DFT results

| Compound | Symmetry | Method | Transverse speed of sound in a polycrystal [km/s] | Elastic Debye temperature [K] | measured |
|---|---|---|---|---|---|
| Cd₄Zn₂Se₃STe₂ | C2 | Stillinger-Weber (force field) | 2.125 | 234.8 | - |
| TlInPbBr₂I₂ | Cm | PBEsol | 1.030 | 103.2 | - |
| Cs₂Cd₂SSe₂ | C2/m | PBEsol | 1.448 | 150.7 | - |
| Pb₃SnSeS₃ | Cm | PBEsol | 1.997 | 224.1 | - |
| ScGaAl2N4 | Cmmm | PBEsol | 5.644 | 883.2 | - |
| Sc₂Mn₃RuSi₄ | C222 | MACE-MPA-0 (machine-learned potential) | 3.536 | 474.4 | - |
| Rb₂Pt₃Se₄ | Fmmm | PBEsol | 1.042 | 116.2 | - |
| ordered Cs₀.₅Rb₁.₅PdH₄ | P-4 | MACE-MPA-0 (machine-learned potential) | 1.323 | 157.3 | - |
| ordered Ga₀.₈Al₀.₂N | R3m | PBEsol | 4.399 | 650.8 | - |
| Nb2CoPd3 | C2 | r2SCAN | 2.490 | 339.0 | - |
| MgCdZn2Se3S | Cm | MACE-MPA-0+D3(BJ) (machine-learned potential) | 2.061 | 238.8 | - |
| ordered Rb₀.₅K₀.₅NaSe₀.₂₅S₀.₇₅ | I4mm | PBEsol | 2.152 | 237.6 | - |
| MgSi2O5 | Cmcm | PBEsol | 4.888 | 766.8 | - |
| Pb₃SnSe₂S₂ | C2/m | LDA | 2.119 | 238.7 | - |
| CsRb₂GaF₆ | P-1 | r2SCAN | 1.312 | 164.5 | - |
| ordered Hf₀.₅Zr₀.₅O₂ | I4₁/a | r2SCAN | 2.867 | 429.6 | - |
| Rb₃AlGa₂Bi₃H₃ | R3 | MACE-MPA-0 (machine-learned potential) | 1.362 | 148.4 | - |
| La₄Ni₃PtZn₂ | Cm | PET-OMat-S (machine-learned potential) | 1.535 | 186.0 | - |
| Cs₂Ag₂HfSe₃S | P1 | MACE-MPA-0 (machine-learned potential) | 1.504 | 155.8 | - |
| Ir₂SnPb₃ | Pn-3m | HSE06 | 1.478 | 173.7 | - |
| Mg₂BeHgZn₂Te₃S₃ | P1 | PET-OMAD-S (machine-learned potential) | 2.063 | 237.2 | - |
| ordered In₀.₅Al₀.₅S₀.₅Te₀.₂₅Se₀.₂₅ | Pm | PBEsol | 1.991 | 227.4 | - |
| K2InBiI4Br2 | P1 | PET-OMat-S (machine-learned potential) | 0.989 | 92.17 | - |
| zinc-blende ZnSe | F-43m | LDA | 2.365 | 282.3 | transverse speed of sound 2.46 km/s, Debye temperature 271 K (calorimetric, extrapolated to 0 K) |